DFT results

Formula; Symmetry; Theory; net spin moment [Bohr magnetons per atom]
pyrite-type SiN2; -; DFT (r2SCAN); 0.0
CaBi4O9; P2/c, No. 13; hybrid DFT (HSE06); 0.0
MgRu2Si2; I4/mmm, No. 139; DFT (r2SCAN); 0.0
YNiCuSi2; I-4m2, No. 119; DFT (r2SCAN); 0.0
Zr4AsTe5; R-3m; DFT (r2SCAN); 0.0
Nb2CAs MAX phase; -; DFT (r2SCAN); 0.0
Cs3Nb2Cl9; P63/mmc, No. 194; r2SCAN+rVV10; 0.0
Cu2FeSnS4; I-42m; DFT (r2SCAN); 0.0